First-principles data

transfer of one hydrogen atom from NH$_3$* to the surface, leaving NH$_2$*, on Ir(111) initially covered with 1.2 Cp rings/nm², 1.61 nm² cell by RPBE//rev-vdW-DF2 (remark: not checked against measurements) → reaction energy at infinite separation of the adsorbed species 0.38 eV
reaction Cu(CH3C(O)CHC(CH2)O)(P(CH3)3)* → Cu(P(CH3)3)* + CH3C(O)CHC(CH2)O* on Al/Cu-terminated θ-CuAl2(101) by r2SCAN+rVV10//rev-vdW-DF2 (remark: this method puts whole depositions too far uphill) → reaction energy at infinite separation of the adsorbed species -0.97 eV